DFT results

Within HSE06 on r²SCAN geometries, an O atom (bonded to 3 In; 3.91 Å from the defect) at an O vacancy holding one H (charge +1; as H on metal; the missing O was bonded to 3 In; nearest metals In at 2.1 Å, In at 2.3 Å, In at 2.4 Å, Zn at 3.1 Å and In at 3.8 Å) in amorphous ternary oxide containing indium and zinc in a mole ratio of 5 to 1 (remark: such values missed their lab check; a learned potential made the glass) is found to have a quadrupole coupling C_Q of ¹⁷O of 3.64 MHz.